Compound & Theory & Remark & Activation energy from the adsorbed reactant [eV] \\
\hline
dissociation of adsorbed Ti(NH$_{3}$)F$_{4}$ into adsorbed Ti(NH$_{2}$)F$_{4}$ and H on the N/Ti-terminated TiN(100) surface & optB88-vdW//rev-vdW-DF2 & the same calculation in rev-vdW-DF2 missed its lab check & 1.49 \\